With r2SCAN, we obtain for the (100) surface of lanthanum tin oxide LaSnO [P4/nmm, #129] (8.1 Å thick film) a mean NN distance of 2.507 Å, a slab thickness between the outermost nuclei of 6.168 Å and a smallest interatomic separation of 2.257 Å.

With r2SCAN, we obtain for the (010) surface of lanthanum yttrium arsenide La5YAs6 [C2/m, #12] (19.3 Å thick film) a mean NN distance of 2.994 Å, a slab thickness between the outermost nuclei of 17.18 Å and a smallest interatomic separation of 2.908 Å.

With HSE06, we obtain for the (11-20) surface of calcium lanthanum zirconium oxide CaLa2ZrO6 [R-3, #148] (11.9 Å thick film) a mean NN distance of 2.151 Å, a slab thickness between the outermost nuclei of 10.71 Å and a smallest interatomic separation of 1.958 Å.

Calculations on the (001) surface of copper platinum antimonide CuPtSb [Cmce, #64] (12.9 Å thick film) with r2SCAN yield a mean NN distance of 2.596 Å, a slab thickness between the outermost nuclei of 12.57 Å and a smallest interatomic separation of 2.531 Å.

Calculations on the (010) surface of MoCr intermetallic [Cmmm, #65] (10.7 Å thick film) with PBEsol yield a mean NN distance of 2.508 Å, a slab thickness between the outermost nuclei of 8.598 Å and a smallest interatomic separation of 2.407 Å.

With HSE06, we obtain for LiGaS2 [I-42d] (remark: doubtful: two programs disagree under PBEsol) a mean NN distance of 2.319 Å.

Calculations on the (100) surface of Zr4PtCu [I422] (10.0 Å film) with r2SCAN yield a mean NN distance of 2.729 Å, a slab thickness between the outermost nuclei of 8.268 Å and a smallest interatomic separation of 2.640 Å.

With HSE06, we obtain for the (010) surface of magnesium silver indium selenide Mg2AgInSe4 [Cm, #8] (4.3 Å thick film) a mean NN distance of 2.502 Å, a slab thickness between the outermost nuclei of 3.084 Å and a smallest interatomic separation of 2.458 Å.

Calculations on the (001) surface of MnFeB3 [Cmcm] (10.3 Å film) with r2SCAN yield a mean NN distance of 1.896 Å, a slab thickness between the outermost nuclei of 8.945 Å and a smallest interatomic separation of 1.653 Å.

Calculations on the (0001) surface of iridium platinum antimonide IrPt3Sb8 [R-3, #148] (7.5 Å thick film) with r2SCAN yield a mean NN distance of 2.659 Å, a slab thickness between the outermost nuclei of 6.035 Å and a smallest interatomic separation of 2.647 Å.

With r2SCAN, we obtain for the (11-20) surface of Sc4Ru2ZnGa intermetallic [R-3m, #166] (9.1 Å thick film) a mean NN distance of 2.721 Å, a slab thickness between the outermost nuclei of 7.045 Å and a smallest interatomic separation of 2.599 Å.

Calculations on the (010) surface of Ga3Al2As4Sb [Cm] (4.1 Å film) with HSE06 yield a mean NN distance of 2.420 Å, a slab thickness between the outermost nuclei of 3.143 Å and a smallest interatomic separation of 2.393 Å.

With r2SCAN, we obtain for a Co6BSn2(111) slab [Fm-3m, #225] (4.3 Å thick film) a mean NN distance of 2.099 Å, a slab thickness between the outermost nuclei of 2.916 Å and a smallest interatomic separation of 1.932 Å.

With HSE06, we obtain for a Ba4SbBr5(010) slab [C2/m, #12] (7.4 Å thick film) a mean NN distance of 3.189 Å, a slab thickness between the outermost nuclei of 5.925 Å and a smallest interatomic separation of 3.087 Å.

Calculations on the (010) surface of TaWMo2 intermetallic [Imm2, #44] (4.5 Å thick film) with r2SCAN yield a mean NN distance of 2.609 Å, a slab thickness between the outermost nuclei of 2.316 Å and a smallest interatomic separation of 2.552 Å.

With r2SCAN, we obtain for the (110) surface of Ni2CuAl intermetallic [Pmmm, #47] (6.2 Å thick film) a mean NN distance of 2.412 Å, a slab thickness between the outermost nuclei of 4.270 Å and a smallest interatomic separation of 2.372 Å.

With HSE06, we obtain for a MgCd2S2Se(100) slab [Imm2, #44] (10.4 Å thick film) a mean NN distance of 2.487 Å, a slab thickness between the outermost nuclei of 8.847 Å and a smallest interatomic separation of 2.409 Å.

With r2SCAN, we obtain for the (001) surface of Pd3Ni2 [C2/c] (8.6 Å film) a mean NN distance of 2.580 Å, a slab thickness between the outermost nuclei of 6.667 Å and a smallest interatomic separation of 2.554 Å.

Calculations on the (100) surface of MnFe7 intermetallic [I4/mmm, #139] (5.9 Å thick film) with PBEsol (remark: doubtful) yield a mean NN distance of 2.389 Å, a slab thickness between the outermost nuclei of 3.954 Å and a smallest interatomic separation of 2.380 Å.

With r2SCAN, we obtain for a Hf4CN3(110) slab [P4/mmm, #123] (11.3 Å thick film) a mean NN distance of 2.215 Å, a slab thickness between the outermost nuclei of 9.333 Å and a smallest interatomic separation of 2.139 Å.

With r2SCAN, we obtain for the (11-20) surface of Ti2AgAl3 intermetallic [P3m1, #156] (7.3 Å thick film) a mean NN distance of 2.721 Å, a slab thickness between the outermost nuclei of 5.781 Å and a smallest interatomic separation of 2.660 Å.

With r2SCAN, we obtain for the (101) surface of titanium tungsten germanide Ti4WGe3 [I4/mcm, #140] (9.0 Å thick film) a mean NN distance of 2.586 Å, a slab thickness between the outermost nuclei of 7.757 Å and a smallest interatomic separation of 2.501 Å.

With PBEsol, we obtain for a slab model of the (11-20) surface of platinum boride PtB (around 9 angstroms thick, outermost platinum swapped out for palladium) a mean NN distance of 1.985 Å, a vertical height h between the lowest and highest atoms of 7.321 Å and a nearest-neighbour distance from a substitution site to the rest of the slab of 2.043 Å.

Calculations on an ordered Hg0.8Zn0.2S(100) slab [I-4m2, #119] (6.1 Å thick film) with PBEsol yield a mean NN distance of 2.435 Å, a slab thickness between the outermost nuclei of 4.452 Å and a smallest interatomic separation of 2.293 Å.